Simulation summary

* organosilicate glass (SiCOH) with CH3/Si = 1 (Si22C22O33H66 model), reaction Si-CH3 + HBr → Si-Br + CH4 of one molecule with one Si-CH3 bond, a single typical 1.84 Å bond between the attacked Si (bound to 3 O, 1 C) and the leaving C (bound to 3 H, 1 Si, angles to the bond 109°, 112°, 112°): rev-vdW-DF2 on r2SCAN+rVV10 geometries (remark: barely checked against measurements; the glass is a bond-switching model; probably about 0.2 eV too low, to judge by coupled cluster on molecules) relative TS energy ΔE_TS (w.r.t. the gas-phase reactant and guest-free glass) 1.50 eV, activation energy relative to the molecule's lowest-energy state next to the bond 2.00 eV